Computed values

Crystal; Symmetry; System; Method; Remark; Mean lateral strain ε_lat [%]
Al2Cr3TiC2; #156; ε_[11-20] = +3%, uniaxial; DFT-PBEsol; -; -0.633
SnTiBa2O6; #123; ε_[110] = +3%, uniaxial; DFT-r2SCAN; -; -0.634
sigma-AlTa2; #136; ε_[110] = +0.5%, uniaxial; DFT-PBEsol; -; -0.129
PtCd2Zn; P4/mmm; -1% uniaxial strain along [001]; DFT-PBEsol; doubtful; 0.607
NbZr2HfO8; #82; ε_[001] = -1%, uniaxial; DFT-PBE; -; 0.108
Pd2Co2Fe3; #160; ε_[0001] = -2.4%, uniaxial; DFT (LDA); -; 0.890
ordered CdS0.5Se0.5; #156; ε_[0001] = -1.5%, uniaxial; DFT-PBE; -; 0.467
GeScSbSe4; #119; ε_[001] = -1.2%, uniaxial; DFT-PBEsol; -; 0.079
ordered In0.25Ga0.75Te; #156; ε_[1-100] = -1.5%, uniaxial; rVV10; -; 0.357
ThOs2Si2; I4/mmm; +1.5% uniaxial strain along [001]; DFT-r2SCAN; -; -0.382
Nb3Ta3Ti2C4; #156; ε_[0001] = -1%, uniaxial; DFT-r2SCAN; -; 0.178
TiMoN2; P-3m1; +3% uniaxial strain along [1-100]; DFT-PBE; -; -0.652
PbCdSSe; P63mc; -1.5% uniaxial strain along [0001]; DFT-PBE; -; 0.332
Ni6Ca2P5; #139; ε_[001] = -3%, uniaxial; DFT-PBEsol; -; 0.934
W3Mo5N8; C2/m; -2% uniaxial strain along [001]; DFT-r2SCAN; doubtful: the cell may not be fully relaxed; 0.435
In2GaAl3N6; P31m; -2.4% uniaxial strain along [0001]; DFT-PBE; -; 0.584
Sn3TiS7Se; #156; ε_[1-100] = -2.4%, uniaxial; PBE+D3(BJ); -; 0.604
Ni5PtFe6; #123; ε_[110] = -1.6%, uniaxial; DFT-PBE; -; 0.632
NbYO4; #119; ε_[110] = +1%, uniaxial; DFT-PBEsol; -; -0.424
ZnSiN2; P3m1; +1% uniaxial strain along [0001]; DFT-PBE; -; -0.180
InH2F; #123; ε_[001] = +0.75%, uniaxial; DFT-r2SCAN; -; -0.062
Ge2SbAsTe5; #156; ε_[1-100] = -2.4%, uniaxial; rev-vdW-DF2; -; 0.767
V2Mo2S5Se3; #156; ε_[1-100] = +1.6%, uniaxial; PBE+D3(BJ); -; -0.298
AlGa5P4As2; #156; ε_[11-20] = +1.6%, uniaxial; DFT-PBE; -; -0.332